Formula	Symmetry	Theory	Result
monoclinic Sb2Se3 (antimony(III) selenide)	P21/c, No. 14	r2SCAN+rVV10	elastic tensor component C44 11.4 GPa; elastic tensor component C55 24.4 GPa; elastic tensor component C66 7.8 GPa; elastic tensor component C15 -0.2 GPa; elastic tensor component C25 1.0 GPa; elastic tensor component C35 -0.9 GPa
GaAlO3	Pna21	r2SCAN shifted to the HSE06 gap	direct optical absorption onset E_onset at 1 μm⁻¹ 5.33 eV; calculated energy difference ΔE (absorption onset minus band gap) 0.05 eV; direct optical absorption onset E_onset at 10 μm⁻¹ 6.49 eV; α_direct at λ = 589 nm 0.00 per μm; theoretical maximum power conversion efficiency of a 0.5 μm thick solar cell from direct absorption 0.0 %
orthorhombic Ag4AuSn	Amm2, No. 38	r²SCAN	mean Ag Bader volume 17.5 Å3; mean Au Bader volume 20.2 Å3; mean Sn Bader volume 20.6 Å3
tetragonal LaAg6Al2	P4/mmm, No. 123	r²SCAN	volume 19.7 A^3/atom